When the etch step (*CH2)SiF2(CH3) + HCl(g) → *CH3 + SiClF2(CH3)(g) (HCl breaking the last Si-C back bond) on α-cristobalite SiO2(101) surface with 4.9 single silanols/nm² (1.63 nm² cell) is calculated with HSE06-D3(BJ)//r2SCAN+rVV10 with a ωB97M-V cluster correction (remark: not checked against measurements), the binding energy of the reactant to the surface (negative if bound) is -0.45 eV, the overall reaction energy (isolated reactants to isolated products) is -0.54 eV, the reaction energy from separated reactants to adsorbed products is -1.00 eV and the E_des of the gaseous product is 0.46 eV.
We ran r2SCAN+rVV10 on the etch step (*Si)2SiF2 + H2O(g) → (*Si)SiF2(OH) + *SiH (H2O breaking the Si-Si back bond; once the site has reacted with 1 F2) on F/Si(111) at a coverage of one F on every top-layer Si atom (1.15 nm² cell) (remark: not checked against measurements; an adsorbed atom starts beneath the surface) and found that its binding energy of the reactant to the surface (negative if bound) is -0.39 eV and its reaction energy from separated reactants to product at the most favorable site found is -1.04 eV.
We ran r2SCAN+rVV10 on the etch step (*Ge)2(*GeH)GeH + N2O(g) → (*Ge)(*GeH)GeH-O-*Ge + N2(g) (N2O inserting O into the Ge-Ge back bond) on H-terminated Ge(100)-(2×1), one H per dimer atom (1.28 nm² cell) (remark: not checked against measurements) and found that its initial-state adsorption energy E_ads (negative values indicate binding) is -0.19 eV.
When the reaction O-H* + Ti(OiPr)4 → O-Ti(OiPr)3* + iPrOH (first ligand exchange) on hydroxylated monoclinic HfO2(-111), with 2.3 terminal OH and 2.3 bridging OH per nm² (1.31 nm² cell) is calculated with rev-vdW-DF2//r2SCAN+rVV10 (remark: not checked against measurements), the binding energy before reaction (negative if bound) is -2.73 eV, the reaction energy ΔE, separated reactants → separated products is -2.52 eV and the reaction energy from separated reactants to adsorbed products, before desorption is -2.11 eV.
We ran HSE06-D3(BJ)//r2SCAN+rVV10 on the reaction GeH4(g) + H* → GeH3* + H2(g) (exchange with a surface group; the molecule's Ge atom gives one of its own H atoms to the leaving group, and takes the surface's) at a surface Si atom on H-terminated Si(001)-(2×1) with one subsurface Ge atom directly below the reaction site (2.36 nm² cell) (remark: not checked against measurements) and found that its binding energy before reaction (negative if bound) is -0.30 eV, its reaction energy ΔE, separated reactants → separated products is -0.41 eV, its reaction energy from separated reactants to adsorbed products, before desorption is -0.47 eV and its ΔE_des of the gaseous product is 0.06 eV.
We ran RPBE//r2SCAN+rVV10 on the reaction SiCl2(g) + Cl* → SiCl3* (insertion in a surface bond) at a surface Si atom on Cl-covered Si(001)-2×1, with one C atom just under the site (2.36 nm² cell) (remark: not checked against measurements) and found that its binding energy before reaction (negative if bound) is 0.17 eV and its reaction energy with the separated reactants as the zero of energy, to the product is -0.02 eV.
When the ligand transfer F* + SiCl(CH3)3 → Cl* + SiF(CH3)3, which hands Cl to a top Zn atom (originally bonded to 4 F and 1 O) on fluorine-passivated wurtzite ZnO(10-10) with 11.9 fluorine atoms per nm² (1.34 nm² cell) is calculated with ωB97M-V//r2SCAN+rVV10 (remark: not checked against measurements; the surface is metastable, as it has a lower form), the initial-state adsorption energy E_ads (negative values indicate binding) is -0.69 eV, the overall reaction energy, separated reactants to separated products is -0.91 eV, the reaction energy from the separated reactants to the adsorbed products, before desorption is -1.16 eV and the energy change on desorption of the gaseous product is 0.25 eV.